| crystal | system | functional | remark | decadic logarithm of the reaction probability per incident molecule at 250 °C |
|---|---|---|---|---|
| clean (100) surface of TiN | reaction Ru(chd)(CO)3 → Ru(chd)(CO)2* + CO* (Ru(chd)(CO)3 = tricarbonyl(1,3-cyclohexadiene)ruthenium) at a full inhibitor layer of acetylacetone (enol) (bound by Hacac → C5H7O2* + ½ H2; 3.4 per nm²), cell footprint 1.78 nm², gas pressure set to 10 Pa | transition-state theory on optB88-vdW//r2SCAN+rVV10 | not checked against measurements; from a constrained structure, not a true saddle; with estimated vibrations | -32.9 |
| clean Ru(0001) | reaction CoCp(CO)2 → Co(C5H5)(CO)* + CO* (CoCp(CO)2 = dicarbonyl(cyclopentadienyl)cobalt), cell footprint 1.01 nm², gas pressure set to 10 Pa | transition-state theory on optB88-vdW//r2SCAN+rVV10 | r2SCAN+rVV10 missed its lab check on sticking probabilities; an upper limit; no saddle was found | 0.0 |
| clean Mo(110) | reaction MoF6 → MoF4* + F* + F*, cell footprint 1.12 nm², gas pressure set to 10 Pa | transition-state theory on rev-vdW-DF2//r2SCAN+rVV10 | this method missed its lab check on sticking probabilities; an upper limit; no saddle was found | 0.0 |